clean Rh(100) surface after uptake of 27.9 O atoms/nm², reaction O(g) → O(surface), cell area 1.15 nm² by r2SCAN+rVV10 (remark: this method missed its lab check; a rebuilt layer, which a real surface needn't reach; its electronic state is in doubt) → cumulative average reaction energy up to this coverage, starting from zero -4.43 eV
BHOC(CH3)(CHC(CH3)(O))* → acac* + BH* on Ru(10-15), acac: acetylacetonate by optB88-vdW//rev-vdW-DF2 (remark: the same calculation in rev-vdW-DF2 missed its lab check) → intrinsic activation energy of the surface step, from the adsorbed reactant 0.65 eV